crystal, symmetry, case, theory, result, measured
Sn4Ge2Se3Te3, Pm, -, PBEsol, a-axis length 7.319 Å; length of lattice vector b 4.229 Å; cell length c 10.52 Å, -
InYSc2N4, Pmm2, -, PBE, a-axis length 3.819 Å; length of lattice vector b 4.694 Å; cell length c 6.644 Å, -
GaRhTh, P-62m, -, r²SCAN, a-axis length 7.182 Å; cell length c 4.093 Å, "a = 7.214, c = 4.044 Å (Fe2P type)"
TaYO4, P2_1, -, PBE, a-axis length 5.192 Å; length of lattice vector b 5.211 Å; cell length c 5.418 Å; volumetric mass density 7.634 g/cm^3; average nearest-neighbor distance ⟨d_NN⟩ 2.038 Å; lattice parameter β (conventional cell) 97.82 °, TaYO4 (phase not stated): density 7.5 g/cm³ (Nb-activated phosphor)
Pb3SnS4, Cmmm, -, PBEsol, a-axis length 8.294 Å; length of lattice vector b 11.72 Å; cell length c 4.145 Å, -
PtCdAl2, P-3m1, -, PBEsol, a-axis length 4.102 Å; cell length c 5.401 Å; volumetric mass density 7.626 g/cm^3; average nearest-neighbor distance ⟨d_NN⟩ 2.566 Å; shortest interatomic distance 2.521 Å, -
Cd2SSe, R3m, "bromine-for-sulfur substitution, under +0.5% of biaxial strain in the (0001) plane ({111} on the underlying cubic axes), 1 in 7", PBEsol, a-axis length 4.233 Å; cell length c 20.93 Å; average distance from the dopant site to its 4 nearest neighbors 2.862 Å; volume change per atom 1.708 %, -
Zr6CN3, R3, "sulfur-for-nitrogen substitution (site 3 of 3), 1 in 9", PBE, a-axis length 5.731 Å; cell length c 15.98 Å; average distance from the dopant site to its 6 nearest neighbors 2.476 Å; volume change per atom 2.754 %, -